Simulation summary

[DFT-r2SCAN] tetragonal intermetallic Zr2Nb2In [P4/nmm]: energy above competing phases = 48 meV/atom, states at Fermi level = 0.90 per eV per atom
[DFT-HSE06] tetragonal Al2Ga2Au3CuTe8 [P-4]: energy above competing phases = 19 meV/atom
[r²SCAN+rVV10] orthorhombic Mo2C8O2NCl4 [Amm2]: energy above competing phases = 66 meV/atom, cohesive energy = 5.93 eV/atom, states at Fermi level = 0.22 per eV per atom
[DFT-r2SCAN] tetragonal SnP (tin monophosphide) [I4mm]: energy above competing phases = 41 meV/atom, states at Fermi level = 0.24 per eV per atom
[r²SCAN+rVV10] trigonal WAs2Te2 [P3m1] (remark: with spin-orbit coupling): energy above competing phases = 47 meV/atom
[DFT-r2SCAN] orthorhombic praseodymium thulium lead germanide (Pr4TmPb3Ge) [Cmc21]: energy above competing phases = 34 meV/atom, states at Fermi level = 0.44 per eV per atom
[r²SCAN+rVV10] tetragonal NH8In8PI10 [P-4]: energy above competing phases = 54 meV/atom
[DFT-r2SCAN] tetragonal gold aluminum telluride (AuAlTe2) [I-42d]: energy above competing phases = 43 meV/atom